Computed values

## Ni<sub>2</sub>Ga<sub>3</sub> (space group P-3m1)
DFT (r2SCAN) results
bulk modulus: 144 GPa

## LiZnCr(PO<sub>4</sub>)<sub>2</sub> (space group P3)
r2SCAN+U results
elastic shear modulus: 45 GPa
elastic modulus (E): 120 GPa

## AgBTe<sub>2</sub> (space group I-42d)
HSE06+D3 results
computed smallest direct gap: 1.65 eV
computed SOC-corrected band gap: 1.48 eV
density ρ: 6.76 g/cc
ΔE vs. competing phases: 180 meV atom⁻¹

## Sc<sub>6</sub>C<sub>2</sub>O<sub>2</sub>N (space group C2/m), spin-orbit: if heavy
DFT (r2SCAN) results
r2SCAN square-wire resistivity ρ (w = 8 nm, T = 300 K, any SOC correction included): 48.0 μΩ·cm

## ZrTi5N6 (space group C2/m)
r2SCAN+DMFT at 600 K with no U on the anions results
conductivity spectral weight from 0 to 0.5 eV in DMFT, normalised to its band-theory value: 91 %
visible light transmittance of a 10 nm metal film (DMFT): 70 %
DMFT solar absorptance of a flat surface: 27 %
α<sub>DMFT</sub>(λ = 5000 nm): 69.4 per μm
reflectivity at 5000 nm (DMFT): 97 %
E<sub>g</sub> from paramagnetic DMFT optics: 0.0 eV

## Mg4P6N12Te (space group R3m)
DFT (r2SCAN) results
density ρ: 3.19 g/cc
ΔE vs. competing phases: 37 meV atom⁻¹
cohesive energy: 4.70 eV atom⁻¹

## Ti<sub>2</sub>NTe<sub>2</sub>(001) surface (space group I4/mmm)
r2SCAN+D4 results
surface formation energy: 0.1 J/m2

## Y<sub>4</sub>AsS<sub>3</sub> (space group I4/mmm)
DFT (r2SCAN) results
smallest principal value of ħω_p: 5.36 eV
ratio of the second-largest to the largest principal plasma energy: 1
flat-surface absorptance averaged over the solar spectrum: 34 %
visible light transmittance of a film 200 nm thick: 3 %
localized surface plasmon resonance quality factor −ε<sub>1</sub>/ε<sub>2</sub> at 555 nm: 0.55
spectral reflectance at 555 nm: 33 %

## Be<sub>2</sub>Si<sub>2</sub>C<sub>3</sub> (space group I-4m2), carriers: electrons
a model fitted to full electron-phonon transport (PBEsol, on bands fitted to HSE06's) results
n-type PF_max (averaged over directions, model fitted to full electron-phonon matrix elements): 66 μW/(cm K²)

## HfBeGe (space group P-6m2)
phonons alone in r2SCAN, at 300 K results
mean free path of conduction electrons at room temperature with the r2SCAN meta-GGA: 39.9 nm

## Sc2NiAl (space group Fm-3m)
DFT (r2SCAN) results
E<sub>f</sub>: -0.4 eV atom⁻¹

## Dy9S8F11 (space group P63/mmc)
r2SCAN+rVV10 results
elastic shear modulus: 60 GPa
elastic modulus (E): 153 GPa

## NaSnBi3 (space group R3m)
r2SCAN+rVV10 results
density ρ: 7.70 g/cc
cohesive energy: 2.57 eV atom⁻¹
DOS at E<sub>F</sub>: 0.115 per eV per atom

## GdFeCo (space group Imma)
DFT (r2SCAN) results
bulk modulus: 104 GPa

## TeS<sub>4</sub>O<sub>14</sub> (space group P2<sub>1</sub>/c)
r2SCAN+rVV10 results
E<sub>f</sub>: -1.2 eV atom⁻¹

## Na<sub>3</sub>LaN (space group P4/mmm)
DFT (r2SCAN) results
computed E<sub>g</sub>: 0.0 eV

## La<sub>2</sub>O (space group P4/mmm)
DFT (r2SCAN) results
bulk modulus: 74 GPa

## Mg<sub>2</sub>SbN<sub>3</sub> (space group Imm2), temperature: 300
DFT (r2SCAN) results
maximum directional lattice thermal conductivity at room temperature from the Boltzmann transport equation with r2SCAN: 76.59 W/mK
isotopically pure average lattice thermal conductivity at room temperature (r2SCAN, BTE): 58.30 W/mK
4ph scattering rate Γ<sub>4ph</sub> normalised by the total rate for heat-carrying modes at room temperature (BTE with r2SCAN force constants): 2.4 %
phonon mean free path at 50% cumulative lattice thermal conductivity at room temperature (BTE, r2SCAN): 172.9 nm
lattice thermal conductivity κ<sub>a</sub> at room temperature from r2SCAN BTE calculations: 43.69 W/mK
phonon thermal conductivity along b at room temperature from r²SCAN Boltzmann transport calculations: 76.59 W/mK

## SrCdSi(331) surface (space group F-43m)
r2SCAN+rVV10 results
surface formation energy: 0.7 J/m2

## Sc<sub>4</sub>N<sub>3</sub> (space group C2/c), spin-orbit: if heavy
phonons alone in r2SCAN, at 300 K results
phonon-limited electrical resistivity at room temperature (r2SCAN, including any spin-orbit correction): 28.17 μΩ·cm
r2SCAN electron mean free path at room temperature, including any spin-orbit correction: 8.1 nm

## SiO<sub>2</sub> (silica) (space group Cc), (110)-oriented surface
DFT (r2SCAN) results
surface formation energy: 1.3 J/m2
experiment: SiO2 (phase not stated): mean surface energy 0.307 J/m² (silica)

## Sr8MnGe (space group P63/mmc)
DFT (r2SCAN) results
density ρ: 2.83 g/cc
cohesive energy: 2.30 eV atom⁻¹
DOS at E<sub>F</sub>: 0.57 per eV per atom

## Tl<sub>2</sub>InGaTe<sub>4</sub> (space group P4/nbm), temperature: 600, carriers: electrons, doping: 19
DFT (r2SCAN) results
n-type power factor anisotropy at 600 K (AMSET, best-axis peak over worst-axis value at the same doping): 1.6
peak dimensionless figure of merit for electron carriers at 600 K with an assumed phonon thermal conductivity κ<sub>ph</sub>: 0.61
deformation potential constant E<sub>1</sub> for electrons: 1.5 eV
optical dielectric constant (AMSET input): 11.5

## TlTaS<sub>3</sub> (space group Pnma)
r2SCAN+rVV10 results
elastic shear modulus: 20 GPa
elastic modulus (E): 52 GPa

## BeB<sub>2</sub>O<sub>4</sub> (space group I-42d), temperature: 300
DFT (r2SCAN) results
lattice contribution to the c-axis thermal conductivity at room temperature from Boltzmann transport theory at the r2SCAN level: 142.54 W/mK

## LaMgPt(10-10) surface (space group P-62m)
DFT (r2SCAN) results
surface formation energy: 1.0 J/m2

## CaLaC<sub>4</sub> (space group I4<sub>1</sub>/amd)
DFT (r2SCAN) results
volume per atom: 16 Å^3/atom

## CaGeAs<sub>2</sub>(114) surface (space group I-42d)
DFT (r2SCAN) results
surface formation energy: 0.6 J/m2

## Cu5Zn2Al5 (space group R-3m)
r2SCAN, for the best-conducting or the mean polarisation results
remark: above a zero of ε1 at 1.82 eV that is too damped to count
ħω_p of the lowest plasmon (most conductive polarisation or polarisation average): 15.68 eV

## Sm<sub>2</sub>Pt<sub>2</sub>O<sub>7</sub> (space group Fd-3m)
hybrid DFT (HSE06) results
remark: 4f levels left out
computed E<sub>g</sub>: 2.9 eV

## Al<sub>9</sub>Bi<sub>2</sub>Sb<sub>9</sub> (space group R3m)
DFT (r2SCAN) results
E<sub>f</sub>: -0.2 eV atom⁻¹

## β′-MoO3 (space group P21/c), wavelength: 355, thickness: 2000, diameter: 50, bias: 3, gap: HSE06, bands: semilocal, permittivity: 178
HSE06, with r2SCAN's spin-orbit correction results
remark: with an input set by hand
computed band gap energy E<sub>g</sub> of the photodiode material: 2.83 eV